compound  symmetry  case  functional  remark  net spin on the atom (in its Voronoi cell) [electrons]
monoclinic hafnium(IV) oxide  P2$_{1}$/c  La$_{Hf}$-Lu$_{Hf}$, charge -1, spin 1/2, about C1 symmetry, nucleus: Hf with 7 O at 2.01 to 2.32 Å, 2.07 Å from the atom with the most spin  PBEsol on HSE06 geometries  this charge is never the stable one  -0.010